Calculated properties

compound; symmetry; system; theory; remark; average volume per atom [Å^3/atom]
Mg2RhAl3; R-3m; at 5 GPa; r2SCAN+SOC; -; 15.9
CoTiF6; Fm-3m; -; DFT (PBEsol); -; 14.3
Ti5WFe4; P4/mmm; at 4 GPa; r2SCAN+SOC; -; 13.1
Ag4TeO4S; P2_13; at 20 GPa; DFT (PBEsol); -; 13.2
BaBe2ZnB2O6F2; P-3; at 2 GPa; r2SCAN meta-GGA; -; 9.9
Cd3Hg3SSe5; P3m1; -; vdW-DF-cx; -; 29.0
SrCu6F8; R-3; -; DFT (PBEsol); -; 12.3
Sc2GeSe; Cmcm; -; SOGGA11; -; 20.3
Ni3CuAl2; P3m1; -; DFT (PBEsol); -; 11.8
CaIrAlSn; Cmc21; at 2 GPa; PET-OMat-S (machine-learned potential); -; 20.6
gallium antimonide; -; -2.4% (001) biaxial strain; optB88-vdW; -; 29.0
Hg2C; Fm-3m; -; r2SCAN meta-GGA; -; 18.0
BaSi7P10; P1; -; DFT (PBEsol); -; 20.1
CoNi5; P-62m; -; PET-OMat-S (machine-learned potential); -; 10.8
CrPt; Pmma; -; PET-OMat-S (machine-learned potential); not the ground state; 13.5
Ag4Hf2Se5S; Pm; -; PET-OMat-S (machine-learned potential); -; 26.4
Fe4Ni3; I4/mmm; -; r2SCAN meta-GGA; -; 11.3
LaAuO2; Pnnm; +1% (010) biaxial strain; r2SCAN meta-GGA; -; 17.2
C3N; Cmmm; -; rev-vdW-DF2; -; 12.5
Mo5CoPd3Pt; Pmm2; -; HSE06 hybrid DFT; -; 14.6
Pt2MoTeSe5; Cm; -; WC; -; 21.1
V3Mn4Si; R-3m; -; DFT (PBEsol); -; 11.2
SrPb2Te3; P-3m1; -; r2SCAN+rVV10; -; 35.3
ZrGaCd2; I4/mmm; -; PET-OMAD-S (machine-learned potential); -; 19.6